{"formula": "B2 cobalt monoaluminide", "case": "fixed CoFe cell", "xc": "r2SCAN", "remark": "doubtful", "near-EF spin polarization [%]": 62.77}